DFT results

formula  case  theory  remark  result
Ta:HfO2, monoclinic P21/c, with Ta on 12.5% and compensating vacancies on 3.12% of the cation sites  zero stress, one Hf27Ta4O64 special quasirandom structure (SQS)  HSE06 hybrid DFT  -  direction-averaged clamped-strain static permittivity 17.9; lowest principal clamped static permittivity ε^S 15.0; intermediate principal static dielectric constant at constant strain 18.6; largest principal static ε_r at constant strain 20.2
Nb- and N-doped o-HfO2 (Pca2₁), Nb on 6.25% of cation sites and N on 3.12% of anion sites  zero stress, one Hf30Nb2O62N2 special quasirandom structure (SQS)  DFT-LDA  -  direction-averaged clamped-strain static permittivity 22.3; low-frequency dielectric constant along [100], the long axis, at constant strain 19.7; b-axis static k value at fixed strain 24.7; ε_33^S (static, polar axis c) 22.6
polar orthorhombic Hf0.5Zr0.5O2 with Ce substituting for 18.8% of the cations  zero stress, one Hf13Zr13Ce6O64 special quasirandom structure (SQS)  r2SCAN meta-GGA  -  direction-averaged clamped-strain static permittivity 28.2; low-frequency dielectric constant along [100], the long axis, at constant strain 23.6; b-axis static k value at fixed strain 29.0; ε_33^S (static, polar axis c) 32.1
perovskite-type SrTiO3 in which barium replaces 4 of the strontium atoms in 8 formula units  one quasi-random cell, (001) film at 0% biaxial strain, space group Cc, pseudocubic axes a ≤ b, single domain at 0 K and fixed strain  r2SCAN+rVV10 with PBEsol's Born charges and ε∞  this method missed its lab check; functionals disagree over twofold along one direction; for one orientation of the dopants; the cell is polar, so this may be a frozen ferroelectric's response; omits the quantum motion that keeps real SrTiO3 non-polar  mean zero-frequency dielectric permittivity ε(0) 108; static k value in the film thickness direction 103; static k-value in the a direction 111; static permittivity ε_b 111; static permittivity parallel to the c axis 103
anatase TiO2 with 1 Pb for Ti and 1 O vacancy in 12 formula units  lowest arrangement found, stress-free, space group P1, the ideal anatase cell's axes a ≤ b, single domain at 0 K and fixed strain  DFT-LDA  the same calculation in r2SCAN+rVV10 missed its lab check; the anatase cell is partly reconstructed  mean zero-frequency dielectric permittivity ε(0) 33.5; static k-value in the a direction 34.8; static permittivity ε_b 39.8; static permittivity parallel to the c axis 25.9
tetragonal (P42/nmc) Hf0.5Zr0.5O2 with uncompensated vacancies on 1.56% of the O sites  clamped to the polar phase's (111) plane at +2% biaxial strain, in its own lowest orientation, one quasi-random Hf16Zr16O63 cell  DFT-LDA  the same calculation in r2SCAN+rVV10 missed its lab check; the tetragonal cell is distorted, and is tetragonal only on average  direction-averaged clamped-strain static permittivity 39.9; clamped out-of-plane static dielectric constant, with the fourfold axis tilted about 55° from the normal 29.1; lowest principal clamped static permittivity ε^S 18.9; intermediate principal static dielectric constant at constant strain 37.8; largest principal static ε_r at constant strain 63.0
polar o-ZrO2 with 3.12% of the cations replaced by Mg and 1.56% of the O sites left vacant as compensation  (111)-oriented film at -1% biaxial strain, single Zr31MgO63 special quasirandom structure  DFT-LDA  not checked against measurements  direction-averaged clamped-strain static permittivity 24.0; film k value (static, out-of-plane, fixed strain) 24.9; ε_∞ (mean) 5.41; low-frequency dielectric constant along [100], the long axis, at constant strain 20.5; b-axis static k value at fixed strain 25.3; ε_33^S (static, polar axis c) 26.3
polar o-HfO2 with 3.12% of the cations replaced by Ba and 1.56% of the O sites left vacant as compensation  (111)-oriented film at +1% biaxial strain, single Hf31BaO63 special quasirandom structure  r2SCAN meta-GGA  not checked against measurements  direction-averaged clamped-strain static permittivity 23.1; film k value (static, out-of-plane, fixed strain) 22.2; ε_∞ (mean) 4.68; low-frequency dielectric constant along [100], the long axis, at constant strain 20.4; b-axis static k value at fixed strain 24.5; ε_33^S (static, polar axis c) 24.2
monoclinic Hf0.5Zr0.5O2 (P21/c) alloyed with La and Ta at 3.12% and 3.12% of the metal sites, respectively  zero stress, one Hf15Zr15LaTaO64 special quasirandom structure (SQS)  DFT-LDA  -  direction-averaged clamped-strain static permittivity 19.1; lowest principal clamped static permittivity ε^S 15.5; intermediate principal static dielectric constant at constant strain 19.9; largest principal static ε_r at constant strain 21.9
rutile TiO2 with 2 Ti replaced by Ga and 1 oxygen vacancy in a supercell of 8 formula units  single-domain (001) film at 0 K, biaxial strain of +2%, lowest-energy atomic arrangement found, space group P1, ideal rutile basis with a ≤ b, constant-strain values  DFT-LDA  the same calculation in r2SCAN+rVV10 missed its lab check; the cell is polar, so this may be a frozen ferroelectric's response; undoped rutile TiO2 comes out much too soft  mean zero-frequency dielectric permittivity ε(0) 178; static k value in the film thickness direction 52.7; static k-value in the a direction 226; static permittivity ε_b 257; static permittivity parallel to the c axis 52.8
ZrO2:La,Y (P21/c monoclinic), La on 6.25% and Y on 6.25% of cation sites, compensating vacancies on 3.12% of O sites  zero stress, one Zr28La2Y2O62 special quasirandom structure (SQS)  DFT-LDA  -  direction-averaged clamped-strain static permittivity 20.0; lowest principal clamped static permittivity ε^S 17.3; intermediate principal static dielectric constant at constant strain 20.4; largest principal static ε_r at constant strain 22.3
polar orthorhombic Hf0.5Zr0.5O2 (Pca2₁) with N on 3.12% of anion sites, charge-compensated by vacancies on 1.56% of O sites  (001)-oriented film at +2% biaxial strain, single Hf16Zr16O61N2 special quasirandom structure  r2SCAN+rVV10  not checked against measurements  direction-averaged clamped-strain static permittivity 24.9; film k value (static, out-of-plane, fixed strain) 25.8; ε_∞ (mean) 4.96; low-frequency dielectric constant along [100], the long axis, at constant strain 21.5; b-axis static k value at fixed strain 27.5; ε_33^S (static, polar axis c) 25.8
Ge-doped monoclinic ZrO2 (P21/c) with 12.5% of cation sites substituted  zero stress, one Zr28Ge4O64 special quasirandom structure (SQS)  r2SCAN+rVV10  the monoclinic phase is strongly distorted  direction-averaged clamped-strain static permittivity 20.6; lowest principal clamped static permittivity ε^S 16.6; intermediate principal static dielectric constant at constant strain 21.4; largest principal static ε_r at constant strain 23.7
tetragonal (P42/nmc) ZrO2 co-doped with Gd on 3.12% and Sc on 3.12% of the cation sites, with compensating vacancies on 1.56% of the O sites  zero stress, one Zr30GdScO63 special quasirandom structure (SQS)  r2SCAN meta-GGA  the same calculation in r2SCAN+rVV10 missed its lab check  direction-averaged clamped-strain static permittivity 51.5; lowest principal clamped static permittivity ε^S 19.5; intermediate principal static dielectric constant at constant strain 65.2; largest principal static ε_r at constant strain 69.8
t-HfO2:La (P42/nmc) with 12.5% La on the cation sublattice and 3.12% charge-compensating V_O on the O sublattice  film constrained in plane to the (111) net of the polar phase, biaxially strained by 0%, own lowest-energy orientation, alloy modeled by one Hf28La4O62 SQS  r2SCAN+rVV10  this method missed its lab check; the tetragonal cell is distorted, and is tetragonal only on average; nearer to cubic than to tetragonal  direction-averaged clamped-strain static permittivity 30.0; clamped out-of-plane static dielectric constant, with the fourfold axis tilted about 55° from the normal 26.7; lowest principal clamped static permittivity ε^S 24.1; intermediate principal static dielectric constant at constant strain 24.8; largest principal static ε_r at constant strain 41.1
perovskite-type SrTiO3 co-doped on the Ti sublattice with 1 Y and 1 Nb per 4 formula units  lowest-energy config. found, stress = 0, SG P1, pseudocubic a ≤ b ≤ c, single domain, 0 K, const. strain  DFT (PBEsol)  the same calculation in r2SCAN+rVV10 missed its lab check; the cell is polar, so this may be a frozen ferroelectric's response; omits the quantum motion that keeps real SrTiO3 non-polar  mean zero-frequency dielectric permittivity ε(0) 40.5; static k-value in the a direction 37.6; static permittivity ε_b 36.2; static permittivity parallel to the c axis 47.6
polar o-Hf0.5Zr0.5O2 with 3.12% of the cations replaced by Sr and 1.56% of the O sites left vacant as compensation  (111)-oriented film at +2% biaxial strain, single Zr16Hf15SrO63 special quasirandom structure  DFT (PBEsol)  not checked against measurements  direction-averaged clamped-strain static permittivity 27.1; film k value (static, out-of-plane, fixed strain) 25.7; ε_∞ (mean) 5.26; low-frequency dielectric constant along [100], the long axis, at constant strain 23.1; b-axis static k value at fixed strain 29.2; ε_33^S (static, polar axis c) 29.1
polar orthorhombic ZrO2 (space group Pca2₁)  (001)-oriented film, +1% biaxial strain  DFT (PBEsol)  not checked against measurements  direction-averaged clamped-strain static permittivity 27.6; film k value (static, out-of-plane, fixed strain) 28.3; ε_∞ (mean) 5.52; low-frequency dielectric constant along [100], the long axis, at constant strain 23.4; b-axis static k value at fixed strain 31.0; ε_33^S (static, polar axis c) 28.3
Gd- and F-doped o-HfO2 (Pca2₁), Gd on 6.25% of cation sites and F on 3.12% of anion sites  zero stress, one Hf30Gd2O62F2 special quasirandom structure (SQS)  DFT-LDA  -  direction-averaged clamped-strain static permittivity 20.9; low-frequency dielectric constant along [100], the long axis, at constant strain 18.6; b-axis static k value at fixed strain 22.9; ε_33^S (static, polar axis c) 21.2
monoclinic (P21/c) Hf0.5Zr0.5O2 with La on 3.12% of the cation sites, Al on 3.12% of the cation sites and compensating vacancies on 1.56% of the O sites  stress-free, one quasi-random Hf15Zr15LaAlO63 cell  r2SCAN+rVV10  -  direction-averaged clamped-strain static permittivity 19.1; lowest principal clamped static permittivity ε^S 16.1; intermediate principal static dielectric constant at constant strain 20.2; largest principal static ε_r at constant strain 21.0
rutile TiO2 with 2 Ti replaced by La and 1 oxygen vacancy in a supercell of 12 formula units  lowest-energy configuration found, relaxed to zero stress, space group P1, ideal rutile axes with a ≤ b, single domain at 0 K and constant strain  r2SCAN+rVV10 with PBEsol's Born charges and ε∞  this method missed its lab check; the rutile cell is probably only metastable; the rutile cell is partly reconstructed; the rutile cell can't hold a distortion that may lower it; the cell is polar, so this may be a frozen ferroelectric's response; undoped rutile TiO2 comes out much too soft  mean zero-frequency dielectric permittivity ε(0) 50.0; static k-value in the a direction 43.9; static permittivity ε_b 64.5; static permittivity parallel to the c axis 41.6
ZrO2 in the polar orthorhombic Pca2₁ phase with Y on 6.25% of the cation sublattice, layered by filling adjacent cation planes ⊥ b in turn, and charge-compensating vacancies on 1.56% of O sites  variable-cell relaxation to zero stress, Zr30Y2O63 supercell  r2SCAN+rVV10  -  direction-averaged clamped-strain static permittivity 25.8; ε_∞ (mean) 4.97; low-frequency dielectric constant along [100], the long axis, at constant strain 21.3; b-axis static k value at fixed strain 26.5; ε_33^S (static, polar axis c) 29.5
Ruddlesden-Popper form of Sr4Ti3O10  (001) film at +0.5% biaxial strain, space group Cmc21, the ideal Ruddlesden-Popper cell's axes a ≤ b, single domain at 0 K and fixed strain  DFT (PBEsol)  the same calculation in r2SCAN+rVV10 missed its lab check; functionals disagree on whether it's polar; the cell is polar, so this may be a frozen ferroelectric's response; its symmetry isn't settled  mean zero-frequency dielectric permittivity ε(0) 530; static k value in the film thickness direction 37.6; static k-value in the a direction 780; static permittivity ε_b 780; static permittivity parallel to the c axis 37.6
polar orthorhombic (Pca21) HfO2  (011) film at -3% biaxial strain  DFT-LDA  not checked against measurements  direction-averaged clamped-strain static permittivity 20.3; film k value (static, out-of-plane, fixed strain) 21.9; ε_∞ (mean) 5.18; low-frequency dielectric constant along [100], the long axis, at constant strain 17.4; b-axis static k value at fixed strain 22.6; ε_33^S (static, polar axis c) 20.8
HfO2:Al,Gd (P21/c monoclinic), Al on 3.12% and Gd on 3.12% of cation sites, compensating vacancies on 1.56% of O sites  zero stress, one Hf30AlGdO63 special quasirandom structure (SQS)  r2SCAN meta-GGA  -  direction-averaged clamped-strain static permittivity 17.8; lowest principal clamped static permittivity ε^S 15.2; intermediate principal static dielectric constant at constant strain 18.8; largest principal static ε_r at constant strain 19.4
anatase TiO2 with 2 Al for Ti and 1 O vacancy in 8 formula units  lowest arrangement found, (101) film at 0% biaxial strain, space group P-1, the ideal anatase cell's axes, single domain at 0 K and fixed strain  r2SCAN+rVV10 with PBEsol's Born charges and ε∞  this method missed its lab check; the anatase cell is partly reconstructed; for one orientation of the dopants  mean zero-frequency dielectric permittivity ε(0) 18.4; static k value in the film thickness direction 15.3; static k-value in the a direction 15.8; static permittivity ε_b 21.2; static permittivity parallel to the c axis 18.2
monoclinic (P21/c) ZrO2 with Sb on 18.8% of the cation sites and compensating vacancies on 4.69% of the O sites  stress-free, one quasi-random Zr26Sb6O61 cell  DFT-LDA  -  direction-averaged clamped-strain static permittivity 22.3; lowest principal clamped static permittivity ε^S 19.1; intermediate principal static dielectric constant at constant strain 22.6; largest principal static ε_r at constant strain 25.1
polar o-Hf0.5Zr0.5O2 with 12.5% of the cations replaced by Sc and 3.12% of the O sites left vacant as compensation  (111)-oriented film at -2% biaxial strain, single Hf14Zr14Sc4O62 special quasirandom structure  DFT-LDA  not checked against measurements; the polar phase is strongly distorted  direction-averaged clamped-strain static permittivity 39.2; film k value (static, out-of-plane, fixed strain) 36.0; ε_∞ (mean) 5.25; low-frequency dielectric constant along [100], the long axis, at constant strain 21.8; b-axis static k value at fixed strain 30.5; ε_33^S (static, polar axis c) 65.3
ZrO2:(Sc,Ta) in the polar Pca2₁ phase, on 3.12% and 3.12% of cation sites respectively  zero stress, one Zr30ScTaO64 special quasirandom structure (SQS)  r2SCAN+rVV10  -  direction-averaged clamped-strain static permittivity 25.1; low-frequency dielectric constant along [100], the long axis, at constant strain 21.5; b-axis static k value at fixed strain 27.1; ε_33^S (static, polar axis c) 26.8
monoclinic (P21/c) HfO2 with Gd on 3.12% of the cation sites and Ta on 3.12% of the cation sites  stress-free, one quasi-random Hf30GdTaO64 cell  DFT (PBEsol)  -  direction-averaged clamped-strain static permittivity 18.6; lowest principal clamped static permittivity ε^S 15.1; intermediate principal static dielectric constant at constant strain 19.3; largest principal static ε_r at constant strain 21.3
tetragonal (P42/nmc) HfO2 with Ca on 6.25% of the cation sites and compensating vacancies on 3.12% of the O sites  clamped to the polar phase's (111) plane at 0% biaxial strain, in its own lowest orientation, one quasi-random Hf30Ca2O62 cell  DFT-LDA  the same calculation in r2SCAN+rVV10 missed its lab check; the tetragonal cell is distorted, and is tetragonal only on average  direction-averaged clamped-strain static permittivity 34.3; clamped out-of-plane static dielectric constant, with the fourfold axis tilted about 55° from the normal 32.0; lowest principal clamped static permittivity ε^S 23.7; intermediate principal static dielectric constant at constant strain 31.2; largest principal static ε_r at constant strain 47.9
perovskite-type SrTiO3 in which hafnium replaces 1 of the titanium atoms in 4 formula units  (001) epilayer with +2% strain along both in-plane directions, space group P1, referred to pseudocubic axes a ≤ b, monodomain, constant strain, 0 K  r2SCAN+rVV10 with PBEsol's Born charges and ε∞  this method missed its lab check; for one orientation of the dopants; the cell is polar, so this may be a frozen ferroelectric's response; omits the quantum motion that keeps real SrTiO3 non-polar  mean zero-frequency dielectric permittivity ε(0) 71.0; static k value in the film thickness direction 99.6; static k-value in the a direction 55.2; static permittivity ε_b 58.3; static permittivity parallel to the c axis 99.6